Simulation summary

[r²SCAN] LaPtAs (space group Cmcm): lattice constant a = 4.374 Å, b = 7.566 Å, c = 8.185 Å, density = 10.03 g/cm^3, avg. NN distance r_NN = 2.764 Å, average nearest-neighbor distance around As (CN = 3) = 2.523 Å
[G0W0+BSE] AlB₃N₄ (space group P4̄m2): refractive index at λ = 589 nm from the Bethe–Salpeter equation = 2.151
[GGA-PBEsol] Ta-Cu compound TaCu (space group P4/nmm): volume per atom = 14.8 Å3/atom
[rev-vdW-DF2] Ti-Mo-Pt compound Ti₃Mo₂Pt (space group P4/mmm), under an applied pressure of 4 GPa: density of states within about 0.2 eV of the Fermi energy = 0.990 states/eV per atom
[PET-MAD-S 1.6 (machine-learned potential)] Ca2Mg2AsSe2Cl (space group Imm2): volume per atom = 23.7 Å3/atom
[r²SCAN] Rb3RhH6 (space group Fm-3m): ε_s = 7.4
[r²SCAN] In₄NAs₂Sb (space group P3m1): calculated band gap E_g = 0.00 eV
[r²SCAN] BaSeBr (space group Immm), [010] axis strained by -4.5%, remaining dimensions unchanged: strain energy E_s = 8.715 meV/atom, uniaxial tensile stress (negative in compression) = -1.770 GPa